DFT results

| Crystal | Space group | System | Method | Remark | Electron affinity χ [eV] |
|---|---|---|---|---|---|
| Ca4Nb2O9 (10-1) surface | P2_1/c | O-terminated, with CaO2 beneath, from the bulk band edges | hybrid DFT (HSE06) | - | 2.86 |
| BaCu(SeO3)2 (100) surface | Pmn2_1 | Se-terminated, with O beneath, from the bulk band edges | DFT (r2SCAN) | - | 3.83 |
| YVO2(SeO3)2 | Aem2 | (110) surface, ending in O over O and O, from the bulk band edges | DFT (r2SCAN) | - | 6.01 |
| β-molybdenum disilicide (10-11) surface | - | terminated by 2 Si, with Si beneath, from the bulk band edges | DFT (r2SCAN) | - | 4.50 |
| Sr5TeSe4 (110) surface | I4/m | SrSe-terminated, with SrSe and SrSe beneath, from the bulk band edges | hybrid DFT (HSE06) | - | 2.05 |
| dolomite calcium magnesium carbonate (01-12) surface | R-3 | C-terminated, with O beneath, from the bulk band edges | DFT (r2SCAN) | - | 2.01 |
| alpha-PbAlO(BO3) | - | (001) slab, O-terminated, with Pb, B, 2 O, O and 2 Al beneath, from the bulk band edges | hybrid DFT (HSE06) | - | 3.64 |
| BiAl(BO3)2 (10-1) surface | C2 | O-terminated, with O beneath, from the bulk band edges | hybrid DFT (HSE06) | - | 3.69 |
| marcasite iron(II) disulfide (100) surface | Pnnm | S-terminated, with Fe beneath, from the bulk band edges | hybrid DFT (HSE06) | - | 4.15 |
| KPrSiS4 (10-1) surface | P2_1 | Pr-terminated, with S beneath, from the bulk band edges | r2SCAN+rVV10 | 4f levels left out | 2.37 |
| cesium tetrabromozincate (001) surface | Pnma | Cs-terminated, with 2 Br beneath, from the bulk band edges | r2SCAN+rVV10 | - | 1.69 |
| MgAlON (100) surface | Pca2_1 | MgAlN-terminated, with O beneath, from the bulk band edges | DFT (r2SCAN) | - | 1.87 |